First-principles data

Formula & Case & Method & Remark & Result \\
\hline
clean (0001) surface of β-Si$_{3}$N$_{4}$ & N atom (bonded to 2 C and Si, and to Si of the surface; N-C 1.51 to 1.52 Å, N-Si 1.93 Å, N-surface Si 1.86 Å) of intact adsorbed SiH2(NEt2)2, 0.67 nm⁻² coverage & HSE06 ΔSCF on r²SCAN+rVV10 geometries & not checked against measurements; the surface is metastable, as it has a lower form; partly dissociated, with a bond stretched by over 18%; at best metastable, as a reacted form is lower & core-level N 1s binding-energy shift relative to N bonded to 2 C and Si in gaseous SiH2(NEt2)2 1.65 eV \\
c-BN & C-on-B substitution ($\mathrm{C_{B}}$), M$_{tot}$ = 1 μ_B at q = 0, M$_{tot}$ = 0 μ_B at q = -1 & HSE06 + one-dimensional multiphonon theory & one charge is never the lowest (negative U); from an extrapolated curve; other routes probably dominate; such values missed their lab check badly, and real capture can be far faster & hole capture cross-section σ$_{p}$ at 300 K via direct multiphonon emission, defect charge q = -1 before capture 2.6e-17 cm²; hole capture cross-section σ$_{p}$ at 150 K via direct multiphonon emission, defect charge q = -1 before capture 4.5e-17 cm²; hole capture cross-section σ$_{p}$ at 450 K via direct multiphonon emission, defect charge q = -1 before capture 2.5e-17 cm²; nonradiative hole capture coefficient at 300 K, direct multiphonon emission, for a centre initially in charge state -1 3e-10 cm³/s; local Arrhenius activation energy of the cross-section for capturing a hole at charge -1, near 300 K -0.01 eV \\
first intermediate of Si-N bond rupture by H2O in SiF$_{3}$-N(CH$_{3}$)SiH$_{3}$ (cluster representation of SiCN) in aqueous solution & 3 further explicit waters, in pure water, associative path; at this point: adduct & ωB97M-V/SMD//B3LYP-D4 & - & Wiberg bond index of the Si–N bond to the leaving group 0.77; IAO-derived charge of the silicon center 1.97 e; IAO-derived partial atomic charge on the N being displaced -1.03 e; Wiberg bond index (WBI) for the new Si-O bond 0.55 \\
In-Ga-O in the amorphous phase (In:Ga at. ratio 1:5) & O atom (bonded to 1 In and 2 Ga; 3.43 Å from the defect) at an O vacancy with two H 4.2 and 7.2 Å away (charge +2; as one H on metal and a hydroxyl; the missing O was bonded to 3 Ga; the metals nearest to the vacant site are Ga at 1.9 Å, Ga at 2.2 Å, Ga at 2.3 Å, Ga at 3.0 Å and Ga at 3.0 Å) & HSE06 on r²SCAN geometries & such values missed their lab check; a learned potential made the glass & nuclear quadrupole coupling constant C_Q of ¹⁷O 5.81 MHz \\
hexafluorobutadiene adsorbed on bare GaN(10-10) & not dissociated, surface concentration 1.01E14 cm-2 & rev-vdW-DF2//r²SCAN+rVV10 & not checked against measurements & E$_{ads}$ (negative for stable adsorption) -3.06 eV \\
fluorinated monoclinic HfO2(-111), with 18.3 F per nm² & one impact of a neutral 25 eV Ar atom, incident at 75° from the normal, on a line that passes 0.66 Å from F 1.8 Å above the top and 1.29 Å from F 1.0 Å above the top, slab at 0 K & r²SCAN molecular dynamics & one trajectory, not a mean & max. Ar depth relative to the highest host atom (positive below, negative above) -3.02 Å; nearest approach of the impinging particle to any fluorine atom 1.72 Å; nearest approach of the impinging particle to any hafnium atom 3.09 Å; max. recoil KE of any O slab atom 0.66 eV; max. recoil KE of any Hf slab atom 0.38 eV; max. recoil KE of any F slab atom 7.09 eV \\
amorphous In-Ga-Zn oxide (In:Ga:Zn = 3:2:1) & O atom (neighbours Ga at 1.89 Å (which has 4 O), Ga at 1.90 Å (3 O), In at 2.14 Å (5 O), In at 2.45 Å (6 O); 2.51 Å from the defect) at an O vacancy holding one H (charge +1; as H on metal; the missing O was bonded to 2 In and 2 Ga; nearest metals Ga at 1.8 Å, Ga at 2.1 Å, In at 2.5 Å, In at 2.6 Å and In at 3.6 Å) & LAK on r²SCAN geometries & such values missed their lab check; a learned potential made the glass & nuclear quadrupole coupling constant C_Q of ¹⁷O 3.79 MHz; quadrupole asymmetry parameter η 0.53 \\
In-Zn-O in the amorphous phase (In:Zn at. ratio 1:2) & O atom (bonded to 2 In and 2 Zn; 3.14 Å from the defect) at an O vacancy holding one H (charge -1; as H on metal; the missing O was bonded to 1 In and 3 Zn; nearest metals Zn at 1.9 Å, Zn at 2.1 Å, In at 2.3 Å, Zn at 2.4 Å and Zn at 2.8 Å) & r2SCAN & not checked against measurements; a learned potential made the glass; it may ionize in a larger cell; metals trap two of the electrons, and in HSE06 such forms are almost never as stable as charge +1; without the cell's charged background, about 0.2 eV higher per unit of positive charge; with the core hole its sign may differ & initial-state chemical shift of the O 1s binding energy from its mean in the defect-free film 0.11 eV; initial-state O 1s core-level shift (CLS) from the same atom's binding energy in the pristine structure 0.04 eV \\
gaseous CoCp(CO)(py) & name: carbonyl(cyclopentadienyl)(pyridine)cobalt & ωB97M-V//ωB97X-D3(BJ) & a ground state's spin is unsure & Co 3d AO contribution to the ionized MO (vertical ionization) 47 %; C 2p AO contribution to the ionized MO (vertical ionization) 38 %; C 2s AO contribution to the ionized MO (vertical ionization) 4 %; N 2p AO contribution to the ionized MO (vertical ionization) 4 %; root-mean-square orbital radius r$_{rms}$ of the electron removed by vertical ionization 1.8 Å \\
H migration toward the Al/Ru-terminated (110) face of RuAl from just beneath it & weakest-bound H, 10.5/nm² coverage (8 per cell), rest still adsorbed on the surface, transfer from the most stable site 0–2.15 Å deep up to the most stable surface site, no tunneling correction & rev-vdW-DF2 + harmonic transition-state theory & not checked against measurements & base-10 logarithm of the rate constant in s⁻¹ at 200 °C 13.0; base-10 logarithm of the rate constant in s⁻¹ at 300 °C 13.1; base-10 logarithm of the rate constant in s⁻¹ at 400 °C 13.1 \\
amorphous 2:1:1 indium-gallium-zinc oxide & In atom (bonded to 6 O; 3.57 Å from the defect) at interstitial H (charge -1; as H on metal; nearest metals Ga at 1.6 Å, In at 2.6 Å, Ga at 2.7 Å, Zn at 2.7 Å and Ga at 2.8 Å) & LAK on r²SCAN geometries & such values missed their lab check, which had only other elements; a learned potential made the glass; usually not the lowest form at this charge & C_Q(¹¹⁵In) 166 MHz \\
step TiBr$_{2}$* + H* → TiBr* + HBr* on the C54 TiSi$_{2}$(131) surface terminated by Si/Ti (setting a < b < c) & - & rev-vdW-DF2 & this method puts whole depositions too far uphill & energy of reaction with all species adsorbed separately 2.42 eV \\